Calculated properties

Calculations on Ti substituting for Al at the Σ5 (310)[001] symmetric tilt grain boundary in CsCl-type NiAl (3.86 solute atoms per nm²) with DFT-r2SCAN (remark: the solute changed the boundary's structure) yield a shortest Ti-Ni distance of 2.43 Å, a shortest Ti-Ti distance of 2.86 Å, a shortest Ti-Al distance of 2.87 Å and an expansion normal to the boundary, relative to the clean one of 0.00 Å.